DFT results

| compound | symmetry | system | theory | remark | result |
|---|---|---|---|---|---|
| Zr3NiAs2 | Pnma, No. 62 | B interstitial | DFT-r2SCAN | - | interstitial boron binding energy -0.55 eV; partial atomic volume of a single added B atom 8.8 Å^3; total magnetic moment of the cell with one extra B atom relative to the pristine cell 0.00 μB |
| La2MgNbO6 | P21/c | interstitial B | DFT-r2SCAN | with one O atom pushed out of its site | interstitial boron binding energy -2.98 eV; partial atomic volume of a single added B atom 12.8 Å^3 |
| Hf4GaC2 | Cmcm, No. 63 | B interstitial | DFT-r2SCAN | - | interstitial boron binding energy -1.37 eV; partial atomic volume of a single added B atom 7.5 Å^3; total magnetic moment of the cell with one extra B atom relative to the pristine cell 0.00 μB |
| Mn3Fe2Ge3 | P63/mcm | interstitial B | DFT-r2SCAN | - | interstitial boron binding energy 0.17 eV; partial atomic volume of a single added B atom -1.4 Å^3; total magnetic moment of the cell with one extra B atom relative to the pristine cell -2.72 μB |
| ZrTi4N6 | Cmcm, No. 63 | B interstitial | DFT-PBEsol | - | interstitial boron binding energy 0.91 eV; partial atomic volume of a single added B atom 1.4 Å^3; total magnetic moment of the cell with one extra B atom relative to the pristine cell 0.00 μB |
| PdPt8 | I4/mmm, No. 139 | B interstitial | DFT-r2SCAN | - | interstitial boron binding energy 0.53 eV; partial atomic volume of a single added B atom 8.7 Å^3; total magnetic moment of the cell with one extra B atom relative to the pristine cell -3.72 μB |
| TaNbC | P3m1 | interstitial B | DFT-r2SCAN | - | interstitial boron binding energy 0.16 eV; partial atomic volume of a single added B atom 5.7 Å^3; total magnetic moment of the cell with one extra B atom relative to the pristine cell 0.00 μB |
| ordered W0.5Mo0.5 | Fd-3m, No. 227 | B interstitial | MS2 | sensitive to the k-mesh | interstitial boron binding energy -2.20 eV |
| FeAl6 | Cmcm | interstitial B | DFT-r2SCAN | - | interstitial boron binding energy -1.23 eV; partial atomic volume of a single added B atom 5.1 Å^3; total magnetic moment of the cell with one extra B atom relative to the pristine cell 0.00 μB |
| MgZr3O | Cmcm, No. 63 | B interstitial | DFT-r2SCAN | - | interstitial boron binding energy 0.01 eV; partial atomic volume of a single added B atom 6.9 Å^3; total magnetic moment of the cell with one extra B atom relative to the pristine cell 0.00 μB |
| CuGe64 | R-3m | interstitial B | DFT-r2SCAN | with the framework broken | interstitial boron binding energy -2.81 eV |
| Y3InN | Pm-3m, No. 221 | B interstitial | DFT-r2SCAN | - | interstitial boron binding energy -1.42 eV; partial atomic volume of a single added B atom 11.1 Å^3; total magnetic moment of the cell with one extra B atom relative to the pristine cell 0.00 μB |
| YHf3N4 | P6_3/mmc, No. 194 | B interstitial | DFT-r2SCAN | with one N atom pushed out of its site | interstitial boron binding energy -2.83 eV; partial atomic volume of a single added B atom 14.8 Å^3 |
| Co7Ge | Pmm2 | interstitial B | DFT-r2SCAN | - | interstitial boron binding energy -0.82 eV; partial atomic volume of a single added B atom 7.7 Å^3; total magnetic moment of the cell with one extra B atom relative to the pristine cell -1.07 μB |
| Ca2Ga3 | Fdd2, No. 43 | B interstitial | DFT-r2SCAN | sensitive to the k-mesh | interstitial boron binding energy -1.51 eV |
| Ni3B | Pnma, No. 62 | B interstitial | DFT-r2SCAN | - | interstitial boron binding energy -0.33 eV; partial atomic volume of a single added B atom 7.3 Å^3; total magnetic moment of the cell with one extra B atom relative to the pristine cell 0.00 μB |
| WCo7 | P-6m2, No. 187 | B interstitial | DFT-r2SCAN | - | interstitial boron binding energy -0.61 eV; partial atomic volume of a single added B atom 8.0 Å^3; total magnetic moment of the cell with one extra B atom relative to the pristine cell -0.58 μB |
| half-Heusler NiZnSb | - | B interstitial | DFT-r2SCAN | sensitive to the k-mesh | interstitial boron binding energy -2.67 eV |
| HfZr4N5 | I4/m | interstitial B | DFT-r2SCAN | with one N atom pushed out of its site | interstitial boron binding energy -3.30 eV; partial atomic volume of a single added B atom 13.5 Å^3 |
| HfZr4O | C2/c, No. 15 | B interstitial | DFT-r2SCAN | - | interstitial boron binding energy 0.80 eV; partial atomic volume of a single added B atom 9.0 Å^3; total magnetic moment of the cell with one extra B atom relative to the pristine cell 0.00 μB |
| PbZr2O2 | I4/mmm, No. 139 | B interstitial | DFT-r2SCAN | - | interstitial boron binding energy -0.70 eV; partial atomic volume of a single added B atom 14.6 Å^3; total magnetic moment of the cell with one extra B atom relative to the pristine cell 0.56 μB |
| Mn2Fe7 | P-3m1, No. 164 | B interstitial | DFT-r2SCAN | - | interstitial boron binding energy -0.33 eV; partial atomic volume of a single added B atom 5.4 Å^3; total magnetic moment of the cell with one extra B atom relative to the pristine cell -1.54 μB |
| Ni8Pd3As4 | Fm-3m | interstitial B | DFT-r2SCAN | - | interstitial boron binding energy -1.19 eV; partial atomic volume of a single added B atom 9.2 Å^3; total magnetic moment of the cell with one extra B atom relative to the pristine cell 0.00 μB |
| L12 ScAl3 | - | B interstitial | DFT-r2SCAN | - | interstitial boron binding energy -1.59 eV; partial atomic volume of a single added B atom 12.6 Å^3; total magnetic moment of the cell with one extra B atom relative to the pristine cell 0.00 μB |
| Hf4Co2Cd5 | P2/m, No. 10 | B interstitial | DFT-r2SCAN | - | interstitial boron binding energy -0.54 eV; partial atomic volume of a single added B atom 7.6 Å^3; total magnetic moment of the cell with one extra B atom relative to the pristine cell 1.9 μB |
| Ni4InSb | Cmcm, No. 63 | B interstitial | DFT-r2SCAN | - | interstitial boron binding energy 0.34 eV; partial atomic volume of a single added B atom 9.9 Å^3; total magnetic moment of the cell with one extra B atom relative to the pristine cell 0.00 μB |
| GdScO2 | R-3m, No. 166 | B interstitial | DFT-r2SCAN | may include the filling of a band | interstitial boron binding energy -2.30 eV |
| MnFe3Si4 | R3, No. 146 | B interstitial | DFT-r2SCAN | - | interstitial boron binding energy -1.43 eV; partial atomic volume of a single added B atom 6.1 Å^3; total magnetic moment of the cell with one extra B atom relative to the pristine cell -2.9 μB |
| CoNi7Si8 | P-1, No. 2 | B interstitial | DFT-PBEsol | - | interstitial boron binding energy -1.53 eV; partial atomic volume of a single added B atom 4.5 Å^3; total magnetic moment of the cell with one extra B atom relative to the pristine cell 0.00 μB |
| Gd2Mo3O12 | Pba2, No. 32 | B interstitial | DFT-r2SCAN | - | interstitial boron binding energy -0.78 eV; partial atomic volume of a single added B atom 13.7 Å^3; total magnetic moment of the cell with one extra B atom relative to the pristine cell 1 μB |
| Fe9Co7 | Pm-3m | interstitial B | DFT-r2SCAN | - | interstitial boron binding energy -1.91 eV; partial atomic volume of a single added B atom 9.2 Å^3; total magnetic moment of the cell with one extra B atom relative to the pristine cell -0.38 μB |
| θ-TaN | P-6m2, No. 187 | B interstitial | DFT-r2SCAN | - | interstitial boron binding energy -5.92 eV; partial atomic volume of a single added B atom 5.8 Å^3; total magnetic moment of the cell with one extra B atom relative to the pristine cell 0.00 μB |